{"formula": "Ir3SrB2", "sg": "P6/mmm", "xc": "PBEsol, quasi-harmonic to first order", "average linear thermal expansion coefficient at 300 K (PBEsol) [ppm/K]": 7.4, "PBEsol mean coefficient of linear thermal expansion (CLTE) between 300 and 1000 K [ppm/K]": 8.3, "Grüneisen γ (PBEsol, 300 K)": 1.98, "isochoric thermal pressure coefficient at 300 K calculated with the PBEsol functional [MPa/K]": 5.15}